{"formula": "a-SiO₂ with a free-OH surface coverage of 1.4 groups/nm²", "case": "etch step (*O)3SiF + HF(g) + HF(g) → (*O)2SiF2 + *OH + HF(g) (HF breaking the Si-O back bond, with a second HF as the proton's relay), 1.45 nm² slab cell, reaction at the Si with starting bonds of 1.58 Å to F and 1.63, 1.63 and 1.65 Å to O, of which the 1.65 Å one is cleaved", "xc": "r2SCAN+rVV10", "remark": "not checked against measurements; a lower adsorbed state, with the proton already passed, may exist; one patch of a glass that a learned potential made; one site of one small amorphous model; the surface is metastable, as it has a lower form", "combined adsorption energy E_ads of both molecules in the pre-reaction complex (negative if favourable) [eV]": -0.98}